* nitrided SiO2 on Si(001), Si atom (bonded to 2 O at 1.62 to 1.66 Å and 2 Si at 2.34 Å; bonded to the added O; 1.3 Å into the Si from the interface) at a regular Si-Si bond with added O (charge 0; 1.1 Å into the Si from the interface) in a stack: r2SCAN ΔSCF on HSE06 geometries (remark: atoms' shifts narrowly missed their lab check; one small model of the interface; the frozen core made Si's shifts 12% too large in test molecules) ΔE_B(Si 2p) referenced to the mean E_B inside the Si without the defect 1.79 eV